Simulation summary

| Compound | Space group | Functional | Remark | E_mix (ref. Cu2NiSn and Cu2NiIn, both P4/nmm) [meV/atom] |
|---|---|---|---|---|
| orthorhombic Cu4Ni2InSn | Imma | SOGGA11 | doubtful: it includes the strain energy of another functional's geometry | -1.176 |
| Cu8Ni4InSn3 | I4mm | SOGGA11 | doubtful: it includes the strain energy of another functional's geometry | -0.440 |